First-principles data

| Crystal | Case | Method | Remark | Jump length across the barrier [Å] | Largest net atomic displacement in the glass network on barrier crossing [Å] | Migration energy Em for that individual jump from its shallower side, computed with coarser settings [eV] | Single-jump Ea from the more stable side (coarser settings) [eV] |
|---|---|---|---|---|---|---|---|
| normal-density amorphous SiO2 generated by bond switching | one Xe atom, at one cell's bottleneck, in a ring of 8 Si and 8 O atoms, centred 2.06 Å from the nearest atom of the undisturbed glass, closest contact Xe to O 2.81 Å | r2SCAN+rVV10 | the glass is a bond-switching model | 6.2 | 0.2 | 2.54 | 2.61 |